Compound  Space group  Method  Remark  Energy of mixing from LiMnVO4 and LiFeVO4 in the Cmcm structure [meV/atom]
monoclinic FeLi2MnO8V2  C2/m  DFT (PBEsol)  doubtful  6.424